DFT results

Task: estimate the r2SCAN + one-dimensional multiphonon theory with HSE06 coupling result for P on the O site in monoclinic HfO2 (3-coordinate O site, mean O–Hf bond length 2.08 Å, spin-only moments 1 μB (charge +2) and 0 μB (charge +1), charge +1 in a higher-lying local minimum) (remark: it has rearranged away from the named sites; one charge is never the lowest (negative U); the host also self-traps holes; such values missed their lab check badly, and real capture can be far faster).
Answer: direct multiphonon capture cross-section at 300 K (hole capture at charge +1) 2.8e-21 cm²

Q: What does HISS + one-dimensional multiphonon theory with HSE06 coupling give for the vacancy-As pair (Va_{C}–As_{Si}) in 4H-SiC (hk pair with h on the Si sublattice and k on the C sublattice, net magnetic moment 0 μB when the charge is +3 and 1 μB when it is +2) (remark: the pair isn't bound at some charges; the repulsion is overstated; such values missed their lab check badly, and real capture can be far faster)?
A: The direct multiphonon capture cross-section at 300 K (hole capture at charge +2) is 2.1e-20 cm².